At the PBEsol level, Ti₂MoZrSi₄ (space group No. 6) (remark: without LO-TO splitting) shows an ω_max(Γ) of 451 cm-1.
At the HSE06 level, RhTiAs (space group No. 216) shows a calculated direct band gap of 2.382 eV.